Within r2SCANh, triclinic N₄₇PSc₁₆W₁₆ (space group P1) is found to have a volume of 11.7 Å³ per atom.
TiVI6 (space group R3) was studied in r2SCAN, where its volume equals 37.5 Å³ per atom.
orthorhombic Al₇AsO₄₈Ta₁₆ (space group Fmmm) was studied in r2SCAN, where its volume equals 10.8 Å³ per atom.
Within r2SCAN+rVV10, D03 Ta₃W is found to have a volume of 17.2 Å³ per atom.